First-principles data

[rev-vdW-DF2] the reaction Ir(EtCp)(cod)* → Ir(EtCp)* + cod* on Ir(100), cod: 1,5-cyclooctadiene (remark: this method missed its lab check; only an estimate, as no saddle converged): intrinsic activation energy of the surface step, from the adsorbed reactant = 3.24 eV, ETS − E(gas-phase reactant) = 1.43 eV